Computed values

| Formula | Space group | Case | Method | Remark | Result |
|---|---|---|---|---|---|
| Cd2GeSiN4 | I-42m, #121 | - | PET-OMat-S (machine-learned potential) | - | C44 83.57 GPa; VRH Poisson's ratio 0.292; polycrystalline longitudinal elastic wave velocity v_l 6.379 km/s; polycrystalline transverse sound velocity 3.457 km/s; Debye temperature derived from elastic moduli 491.1 K |
| SnSe2 | R-3m | +3% uniaxial strain along [11-20], other dimensions held | r2SCAN+D3(BJ) | - | total energy per atom referenced to zero strain 7.544 meV per atom; uniaxial stress (+ tensile, − compressive) 2.943 GPa |
| cesium potassium palladium silicide (CsKPdSi2) | P-6m2, #187 | - | DFT-LDA | - | VRH shear modulus G 9.17 GPa; VRH Young's modulus 24.30 GPa; VRH Poisson's ratio 0.325 |
| intermetallic Fe8Au | Immm, #71 | alternating spin-up and spin-down (001) planes | HSE03 | doubtful: the cells may differ in a second way, such as a distortion that only some of them made, so their differences needn't come from the stated change | density of states within about 0.4 eV of the Fermi energy 0.646 states/eV per atom; maximum local spin moment 2.994 μ_B |